First-principles data

With r²SCAN+D4, we obtain for trigonal Ge2Sb2Te5 a total magnetic moment per atom of 0.00 μB/atom.
Calculations on cubic K5Fe7O13 in F23, #196 with r²SCAN+U yield a total magnetic moment per atom of 0.20 μB/atom.
With r²SCAN+U+rVV10, we obtain for triclinic AuCrF7 in P-1, #2 (remark: the magnetic order is undecided) a total magnetic moment per atom of 0.22 μB/atom.
With DFT (r2SCAN), we obtain for monoclinic Ba2SrNb2As4 in C2/m, #12 (remark: the magnetic order is undecided) a total magnetic moment per atom of 0.00 μB/atom.
Calculations on trigonal CoTi2Te5 in P-3m1, #164 with r²SCAN+rVV10 yield a total magnetic moment per atom of 0.00 μB/atom.
With DFT (r2SCAN), we obtain for orthorhombic ordered Sc0.2Ga0.8N in Pmn21, #31 a total magnetic moment per atom of 0.00 μB/atom.
With DFT (r2SCAN), we obtain for Ti3W5Co2 in P4/mmm (remark: the magnetic order is undecided) a total magnetic moment per atom of 0.00 μB/atom.
Calculations on NaCdBi in P4/nmm with r²SCAN+rVV10 yield a total magnetic moment per atom of 0.00 μB/atom.
Calculations on NiCo3S4 in P-3m1 with r²SCAN+rVV10 yield a total magnetic moment per atom of 0.24 μB/atom.
Calculations on tetragonal Zn3TeSe2 in I-4m2, #119 with r²SCAN+rVV10 yield a total magnetic moment per atom of 0.00 μB/atom.
Calculations on LiVMoO6 in Cm with r²SCAN+rVV10 yield a total magnetic moment per atom of 0.00 μB/atom.
Calculations on MoCu6 in P3 with DFT (r2SCAN) yield a total magnetic moment per atom of 0.00 μB/atom.
Calculations on orthorhombic PbZr3O2 in Cmcm, #63 with r²SCAN+rVV10 yield a total magnetic moment per atom of 0.00 μB/atom.
Calculations on tetragonal AgCu2PO4 in P-42c, #112 with r²SCAN+rVV10 yield a total magnetic moment per atom of 0.00 μB/atom.
With DFT (r2SCAN), we obtain for cubic BaZnTi2N4 in P213, #198 a total magnetic moment per atom of 0.00 μB/atom.
Calculations on rhombohedral MgFeHfVO6 in R3, #146 with r²SCAN+U yield a total magnetic moment per atom of 0.30 μB/atom.